1. amorphous InGaZnO₄ (a-InGaZnO₄), O atom (bonded to 3 In at 2.02 to 2.21 Å), melt-quench model no. 4, without defects: LAK on r²SCAN geometries (remark: such values missed their lab check; a learned potential made the glass) ¹⁷O quadrupolar coupling constant C_Q 4.96 MHz
2. low quartz (silicon dioxide), fluorine on the oxygen site, spin magnetic moments of 0 and 1 μB in charge states +1 and 0, respectively: DD-r²SCAN (remark: one charge is never the lowest (negative U)) ε(+1/0) − Ev 7.18 eV, Ec − ε(+1/0) 3.40 eV
3. thermal ALD of Ru on Ru(0001) from [RuCl2(CO)3]2, then H2, doses: 10 Pa for 2 s then 100 Pa for 10 s, with 5 s purges: a mean-field microkinetic model on rev-vdW-DF2 (worse than guessing on published processes) (remark: this model missed its lab check; the model has no sink for the precursor's carbon, so any that stays limits growth; self-limited growth) net growth per cycle (GPC) of Ru at 200 °C 0.87 atoms/nm², net growth per cycle (GPC) of Ru at 300 °C 1.6 atoms/nm²
4. amorphous HfO₂ surface with an OH density of 6.7 nm⁻², reaction O-H* + MoO2Cl2 → O-MoO2Cl* + HCl at a full inhibitor layer of ethanol (bound by EtOH + OH* → C2H5O* + H2O; 5.9 per nm²), A = 1.19 nm² per cell: r²SCAN+rVV10 (remark: not checked against measurements; a surface atom is drawn up, over an unknown barrier; from a constrained structure, not a true saddle; one patch of a glass that a learned potential made; the true top may be higher) ΔETS (vs. separated reactants) 0.47 eV, reaction barrier from the adsorbed state 1.01 eV, increase in TS energy caused by the inhibitor, relative to the uninhibited surface, each at its best site 1.58 eV
5. bismuth cluster containing 5 atoms, supported on molybdenum(110), most stable isomer lying flat on the surface: r²SCAN+rVV10 shortest intracluster Bi–Bi distance 3.24 Å, min. distance to a surface molybdenum atom 2.74 Å, net atomic charge summed over the cluster, Bader method -0.87 e, ms of the cluster (Hirshfeld, net) 0.0 μ_B, cluster–substrate binding energy excluding the relaxation of the detached cluster (positive = bound) 16.42 eV